Simulation summary

Crystal & Symmetry & Method & Result \\
\hline
Nb2VSb & Ama2 & r2SCAN & ρλ along the worst axis 37.6 ×10⁻¹⁶ Ω m² \\
tetragonal AgMg2GeSe4 & I-42m & r²SCAN+rVV10 & ρλ along the worst axis 141 ×10⁻¹⁶ Ω m²; charge-current spin polarization P_j -15 % \\
Cu3Zn2Al2 & R-3m & r2SCAN & ρλ along the worst axis 9.57 ×10⁻¹⁶ Ω m² \\
BaPtAs & P-6m2 & r²SCAN+rVV10 & ρλ along the worst axis 79.1 ×10⁻¹⁶ Ω m² \\
ZrFe5B2 & Immm & r2SCAN & ρλ along the worst axis 19.4 ×10⁻¹⁶ Ω m²; charge-current spin polarization P_j 17 % \\
HfPdPt & I4mm & r2SCAN & ρλ along the worst axis 14.6 ×10⁻¹⁶ Ω m² \\
Ca3Mg2Pt3 & P63/mcm & r2SCAN & ρλ along the worst axis 36.3 ×10⁻¹⁶ Ω m² \\
tetragonal Zr2CrNiIr2Al2 & P-4m2 & r2SCAN & ρλ along the worst axis 344 ×10⁻¹⁶ Ω m²; charge-current spin polarization P_j 99 % \\
Zr6Bi2P & P-62m & r2SCAN & ρλ along the worst axis 35.3 ×10⁻¹⁶ Ω m² \\
hexagonal zirconium rhodium antimonide Zr5RhSb3 & P6_3/mcm & r2SCAN & ρλ along the worst axis 26.2 ×10⁻¹⁶ Ω m² \\
tetragonal calcium nickel arsenide CaNiAs & I4_1md & r2SCAN & ρλ along the worst axis 19.3 ×10⁻¹⁶ Ω m² \\
hexagonal zirconium rhodium gallium germanide Zr3RhGa3Ge2 & P-62m & r2SCAN & ρλ along the worst axis 28.9 ×10⁻¹⁶ Ω m²; charge-current spin polarization P_j -3 % \\